Q: What does hybrid DFT (HSE06) give for the (001) face of ScMnSi (#129) (13.3 Å slab) (remark: doubtful: it includes the strain energy of another functional's geometry)?
A: The surface energy is 1.3 J/m².

Task: estimate the DFT (r2SCAN) result for the (110) face of Ti2Co (#139) (10.4 Å slab) (remark: doubtful: it includes the strain energy of another functional's geometry).
Answer: surface energy 2.1 J/m²